Simulation summary

| Formula | Space group | Theory | G [GPa] | E-modulus [GPa] |
|---|---|---|---|---|
| Na$_2$ThSe$_3$ | #12 | r2SCAN+rVV10 | 22 | 54 |
| Cu2BeSiTe4 | I-4 | r2SCAN+rVV10 | 33 | 84 |
| Ca4SeS3 | Pm-3m | DFT-r2SCAN | 41 | 100 |
| Zr$_3$WN$_6$ | #45 | DFT-r2SCAN | 91 | 229 |
| FeGa$_{11}$Se$_{30}$ | #1 | r2SCAN+rVV10 | 15 | 36 |
| Ba$_2$WO$_5$ | #62 | DFT-r2SCAN | 48 | 122 |
| Ti$_3$Ir$_3$Al$_2$ | #160 | DFT-r2SCAN | 117 | 296 |
| Y$_2$Co | #12 | DFT-r2SCAN | 28 | 70 |
| Pd$_3$Se | #63 | r2SCAN+rVV10 | 32 | 89 |
| PbY$_4$Te$_3$ | #139 | r2SCAN+rVV10 | 37 | 92 |
| In$_2$(TeO$_3$)$_3$ | #62 | DFT-r2SCAN | 33 | 84 |
| NiIrSi | #62 | DFT-r2SCAN | 79 | 217 |
| PrTi$_6$Sb$_7$O$_{24}$ | #1 | DFT-r2SCAN | 43 | 106 |
| Sc$_4$Rh$_7$Ge$_6$ | #229 | DFT-r2SCAN | 93 | 235 |
| Cu$_5$Au$_6$ | #139 | DFT-r2SCAN | 32 | 89 |
| Ba$_2$Sb$_2$O$_7$ | #74 | r2SCAN+rVV10 | 77 | 196 |
| Ca$_3$Hg | #62 | DFT-r2SCAN | 11 | 28 |
| Cu$_2$TcCl$_6$ | #148 | r2SCAN+rVV10 | 11 | 30 |
| NaTlO$_2$ | #166 | r2SCAN+rVV10 | 46 | 119 |
| NaYI4 | P2/m | DFT-r2SCAN | 5 | 13 |
| Ta3Ni2 | I4/mmm | DFT-r2SCAN | 63 | 174 |
| MgAs4 | P41212 | r2SCAN+rVV10 | 31 | 78 |
| Ca3Pd4Ge4 | Immm | DFT-PBEsol | 46 | 120 |
| Mo3Rh4 | Cmcm | DFT-r2SCAN | 139 | 360 |